Q: What does vdW-DF2 give for a (010)-oriented surface of KO3I in P2_1/m, #11 (12.7 Å film)?
A: The ionization energy is 6.3 eV.

Q: What does r2SCAN+D3(BJ) give for a (11-20)-oriented surface of Li2HCl in R-3m, #166 (15.0 Å film)?
A: The ionization energy is 5.7 eV.